Task: estimate the binary-encounter-Bethe (BEB) theory on Hartree-Fock orbitals with an ωB97M-V threshold result for gaseous TaBr2 (name: tantalum dibromide) (remark: not checked against measurements; Hartree-Fock's electronic state may differ from DFT's; a ground state's spin is unsure).
Answer: total electron-impact ionization cross section at 50 eV 13.6 Å², total electron-impact ionization cross section at 70 eV 13.6 Å², total electron-impact ionization cross section at 100 eV 12.6 Å², total electron-impact ionization cross section at 200 eV 9.47 Å², total electron-impact ionization cross section at 500 eV 5.33 Å² and total electron-impact ionization cross section at 1000 eV 3.18 Å²

Q: What does r2SCAN on r2SCAN+rVV10 geometries give for a C atom (bonded to 3 H and C; one of 5 alike) of gaseous pentaethoxotantalum (Ta(OEt)5) (isolated gas-phase molecule)?
A: The Bader atomic charge q(C) in the electronic ground state is 0.00 e, the Bader charge on C in the core-hole state, including the charge of the hole is -1.11 e and the full span of initial-state C 1s XPS shifts within the set of like atoms (highest − lowest) is 0.16 eV.

Q: What does HSE06 give for a Hf substitutional on Cd in cadmoselite (cadmium(II) selenide) (remark: a further charge may be stable)?
A: The highest thermodynamically stable charge state is 2 e and the lowest charge state that is stable is 0.00 e.

Q: What does r2SCAN ΔSCF on r2SCAN+rVV10 geometries give for a surface Ga atom (bonded to 4 N; 1.9 Å below the surface's top heavy atom; one of 12 alike) of GaN(0001), with NH2 on three in four of the top Ga atoms and NH3 on the rest (remark: its lab check passed, but had no case like this; the slab has an unscreened polarization field; its calibration, in a metal, may not carry over)?
A: The Ga 2p3/2 binding energy (referenced to the vacuum level, calibrated to one measured line) is 1120.85 eV.

Q: What does rev-vdW-DF2 give for stepped Rh(211) with one Rh atom at a depth of 2.2 Å replaced by Al?
A: The height of the aluminum atom over the uppermost atoms of the pristine surface is -2.24 Å, the off-centre displacement of the aluminum atom is 0.02 Å, the d<sub>min</sub>(Al–Rh) is 2.57 Å, the Al Bader charge is 1.99 e and the maximum relaxation distance of any host atom is 0.05 Å.

Task: estimate the r2SCAN+rVV10 result for the reaction Mo(cht)(CO)3 → MoC10H8O3* (in which its C bonds to the surface's N; Mo(cht)(CO)3 = tricarbonyl(cycloheptatriene)molybdenum) on bare TiN(100) surface (1.16 nm² supercell) (remark: not checked against measurements).
Answer: reaction energy with the products still adsorbed, referenced to the separated reactants -1.68 eV

Q: What does ωB97M-V/SMD//B3LYP-D4 with 12 explicit outer waters and a learned potential's vibrations give for the aqueous conversion of C10H15N2O8⁻ (singlet, protonated at amine N ×2 and carboxyl O) to C10H15N2O8⁻ (singlet, closed by a hydrogen bond from an acidic OH to another of its oxygens, protonated at amine N ×2 and carboxyl O) (ligand, in any protonation state: ethylenediaminetetraacetate) (remark: not checked against measurements; unsure by about 10 kJ/mol)?
A: The Gibbs energy change under standard-state conditions at 25 °C is 19.0 kJ/mol.

Task: estimate the transition-state theory on ωB97M(2)//ωB97M-V result for the gas-phase reaction AlEt2Cl + H2O → AlEt2(OH) + HCl (remark: not checked against measurements; the saddle lies below the separated products; the reactants first form a complex; the barrier from the reactants' complex may be much higher).
Answer: lg(k′/s⁻¹) at 200 °C and 100 Pa coreactant partial pressure, pseudo-first-order 2.1, lg(k′/s⁻¹) at 300 °C and 100 Pa coreactant partial pressure, pseudo-first-order 2.2 and lg(k′/s⁻¹) at 400 °C and 100 Pa coreactant partial pressure, pseudo-first-order 2.3

Q: What does HSE06 on r2SCAN+rVV10 geometries give for a bilayer of MoSSe (S-Mo-Se from the bottom) on WSe2 in AbA BaB stacking (sites lettered from the bottom, anions in capitals, strained to a common lattice) (remark: not checked against measurements)?
A: The VB edge position at K relative to E<sub>vac</sub> on the upper side is -4.756 eV, the projected weight of the highest-energy valence band state on layer 1 from the bottom is 100 %, the projected weight of the highest-energy valence band state on layer 2 from the bottom is 0.00 %, the K-valley conduction band edge E<sub>c</sub> relative to the vacuum level on the upper side is -3.816 eV, the fraction of the CBM state localized on layer 1 from the bottom is 0.00 % and the fraction of the CBM state localized on layer 2 from the bottom is 100 %.

Q: What does RPBE give for a single Ru adatom on a single pseudomorphic layer of Pd on Cu(100) (remark: the same calculation in r2SCAN+rVV10 missed its lab check on metal adatoms; the adatom is metastable, as it's lower once it enters or rearranges the surface; the adatom is partly embedded, or the surface buckles under it; the added element's arrangement is assumed)?
A: The adatom adsorption energy, E<sub>ads</sub> = E(slab+atom) − E(slab) − E(atom) is -3.571 eV.

Task: estimate the transition-state theory on ωB97M-V//r2SCAN+rVV10 result for tetrakis(dimethylamido)hafnium adsorbed on a full inhibitor layer of bis(dimethylamino)dimethylsilane (bound by SiMe2(NMe2)2 + H* → SiC4H12N* + C2H7N; 2.0 per nm²), less one molecule per cell, on OH/NH-covered β-Si<sub>3</sub>N<sub>4</sub>(0001), with 6.0 OH nm⁻² and 6.0 NH nm⁻² (1.50 nm² supercell, gas pressure 10 Pa) (remark: not checked against measurements; the slab has a lower form; with estimated vibrations).
Answer: log10(equilibrium coverage) of the molecularly adsorbed species at 250 °C, as a fraction of sites and with reactions neglected -4.6

Q: What does PBEsol + Landauer transport give for θ-CuAl<sub>2</sub> (112)[1-10] STGB containing Ti substituted for Al (GB solute coverage = 1.21 atoms nm⁻²) (remark: the same calculation in r2SCAN missed its lab check on pure metals' clean boundaries; may include another fault beside the boundary; a lower structure may exist; may not be converged)?
A: The excess specific resistance relative to the clean boundary is 0.228 fΩ m², the Sharvin-corrected specific resistance is 0.744 fΩ m², the electron reflection coefficient R (mean) is 43.3 % and the areal Landauer conductance is 0.5827 ×10¹⁵ S/m².

Q: What does LAK ΔSCF on r2SCAN geometries give for an O atom (of a hydroxyl; neighbours Ga at 1.93 Å (which has 4 O), Ga at 2.05 Å (5 O), In at 2.57 Å (5 O); H at 0.982 Å; 0.98 Å from the defect) at interstitial H (charge +1; as a hydroxyl; nearest metals Ga at 2.3 Å, Ga at 2.5 Å, In at 3.2 Å, Ga at 3.4 Å and In at 3.5 Å) in melt-quenched amorphous InGaZnO<sub>4</sub> (quench rate 270 K/ps) (remark: a learned potential made the glass; includes a lasting rearrangement of the glass; without the cell's charged background, about 0.2 eV higher per unit of positive charge)?
A: The O 1s core-level binding energy shift relative to the O average in the defect-free film is 2.60 eV.

Task: estimate the transition-state theory on r2SCAN+rVV10 result for the reaction Ru(tmm)(CO)3 → C7H5O3Ru* + H* (by C-H scission; Ru(tmm)(CO)3 = tricarbonyl(trimethylenemethane)ruthenium) at a full inhibitor layer of (dimethylamino)trimethylsilane (bound by SiMe3(NMe2) → SiC5H14N* + ½ H2; 2.0 per nm²) on bare Mo(110) surface (1.54 nm² supercell, gas pressure 10 Pa) (remark: not checked against measurements; from a constrained structure, not a true saddle; its electronic state is in doubt; the top may be a constrained point on the way into the layer; with estimated vibrations).
Answer: log10 of the net turnover frequency in s⁻¹ at 150 °C, neglecting competing reactions -4.5, log10 of the net turnover frequency in s⁻¹ at 250 °C, neglecting competing reactions -4.0 and log10 of the net turnover frequency in s⁻¹ at 350 °C, neglecting competing reactions -3.6

Q: What does B3LYP-D4/C-PCM with no outer waters give for the [Co(H<sub>2</sub>P<sub>2</sub>O<sub>7</sub>)(H<sub>2</sub>O)<sub>4</sub>] species in an aqueous medium (octahedral, quartet, ligand bound by 2 phosphoryl O, protonated at phosphoryl O ×2; ligand, in any protonation state: pyrophosphate)?
A: The O–H bond length of the H with the most positive partial charge is 0.973 Å, the ZPE is 399.5 kJ/mol and the number of atoms directly bonded to the cobalt atom is 6.

Q: What does r2SCAN ΔSCF on r2SCAN+rVV10 geometries give for a C atom (in CH3; bonded to 3 H, and to Si of the surface) of reacted InMe3 (split into C2H6In (on Si and Ti) and CH3 (on Si)) on clean (001)-oriented C54 TiSi<sub>2</sub> surface (coverage 0.64 × 10¹⁴ cm⁻²) (remark: not checked against measurements; the thin slab distorts; the surface is metastable, as it has a lower form; other products may be lower)?
A: The C 1s binding energy shift with respect to C bound to 3 H and one In in gaseous trimethylindium after addition of the adsorbate-free substrate's work function is -1.43 eV, the initial-state part of the C 1s shift (relative to C bonded to 3 H and In in gaseous InMe3, after adding the adsorbate-free surface's work function) is 0.86 eV and the final-state (screening) part of the C 1s shift (relative to C bonded to 3 H and In in gaseous InMe3, after adding the adsorbate-free surface's work function) is -2.29 eV.

Task: estimate the r2SCAN+rVV10 result for H<sub>2</sub> on the 2×1 reconstructed Si(100) surface terminated by one F per dimer atom (adsorbed without dissociation, 0.85/nm²).
Answer: surface distortion energy 0.00 eV, adsorbate preparation energy 0.00 eV, interaction energy (E<sub>int</sub>) of the distorted fragments, adsorbate and surface -0.08 eV, non-local dispersion part of the adsorption energy -0.05 eV, ΔZPVE upon adsorption 0.05 eV and largest harmonic wavenumber of the adsorbed species 4390 cm⁻¹

Task: estimate the r2SCAN-D4/SMD//B3LYP-D4 with no outer waters result for the aqueous conversion of [In(C2H5O7P2)(OH)(H2O)3]⁻ (octahedral, singlet, ligand bound by 2 phosphoryl O, protonated at alcohol O and phosphoryl O) to [In(C2H5O7P2)(OH)(H2O)2]⁻ (octahedral, singlet, ligand bound by 3 phosphoryl O, protonated at alcohol O and phosphoryl O) (balanced by liquid water; ligand, in any protonation state: 1-hydroxyethane-1,1-diphosphonate) (remark: not checked against measurements).
Answer: Gibbs energy change under standard-state conditions at 25 °C 25.8 kJ/mol

Q: What does ωB97M-V//ωB97X-D3(BJ) give for gaseous Mo(SiH3)(OH)Cl3?
A: The ground-state spin multiplicity is 2.

Q: What does ωB97X-D3(BJ) give for gaseous Y(OH)2⁺ (singlet, cation of: dihydroxoyttrium)?
A: The central atom–ligand distance d(Y–O) is 1.945 Å and the O–Y–O valence angle is 118 degrees.

Task: estimate the CCSD(T)//ωB97X-D3(BJ) result for the gas-phase reaction RuO4 + SiH3OH → RuO3(OSiH3)(OH) (second reactant: a molecular model of a lone silanol, in its smallest model; surface modeled: silica) (remark: not checked against measurements; a species has a lower, rearranged form).
Answer: 298 K reaction enthalpy 92.3 kJ/mol

Task: estimate the HSE06 on r2SCAN+rVV10 geometries result for indium- and tantalum-codoped Hf<sub>0.5</sub>Zr<sub>0.5</sub>O<sub>2</sub>, space group Pbcn (No. 60), cation-site fractions 12.5% In and 12.5% Ta (no applied stress, one SQS realization with cell contents Hf<sub>12</sub>Zr<sub>12</sub>In<sub>4</sub>Ta<sub>4</sub>O<sub>64</sub>) (remark: not checked against measurements).
Answer: computed energy gap (counting any defect levels) 5.59 eV

Q: What does scalar-relativistic Hartree-Fock give for the isolated neutral Rb–Tl diatomic system (energies in the center-of-mass system, collision at zero impact parameter, lowest state found) (remark: not checked against measurements)?
A: The classical turning point at 300 eV is 0.979 Å, the classical turning point at 1000 eV is 0.725 Å and the classical turning point at 3000 eV is 0.526 Å.

Q: What does rev-vdW-DF2 give for the surface reaction Mo(PF<sub>3</sub>)<sub>6</sub>_ads → Mo(PF<sub>3</sub>)<sub>5</sub>_ads + PF<sub>3</sub>_ads on tetragonal MoSi<sub>2</sub>(112), Si termination (remark: this method puts whole depositions too far uphill)?
A: The reaction energy relative to isolated adsorbed species, without coadsorbate interactions is -0.23 eV.